## NaIn2TiCl6 (R-3)
HSE06 results
magnetic moment per atom: 0.1 Bohr magnetons per atom

## monoclinic Mn3TeO8 (P2, No. 3)
r²SCAN-L results
magnetic moment per atom: 0.9 Bohr magnetons per atom

## L12-ordered Pt3Cr, +1.5% (110) biaxial strain
WC results
magnetic moment per atom: 0.7 Bohr magnetons per atom
observed: unstrained Pt3Cr (Cu3Au type, Pm-3m): saturation moment per atom = 0.545 μB (0 K, ordered state)

## tetragonal Al2CoCu2 (I4/mmm, No. 139)
optB86b-vdW results
magnetic moment per atom: 0.2 Bohr magnetons per atom